Q: What does DFT-PBEsol give for CaPd$_{3}$Au$_{2}$ (Cmmm)?
A: The volume per atom is 18.5 Å^3/atom.

Task: estimate the r2SCAN+D3(BJ)-ATM result for Au$_{4}$H$_{4}$SeS$_{3}$ (Cm).
Answer: volume per atom 18.8 Å^3/atom

Task: estimate the SevenNet-0 (machine-learned potential) result for K$_{2}$HfF$_{4}$BrCl (Cm).
Answer: volume per atom 22.6 Å^3/atom

Task: estimate the DFT (LDA) result for rock-salt CsBr (Fm$\bar{3}$m).
Answer: volume per atom 43.5 Å^3/atom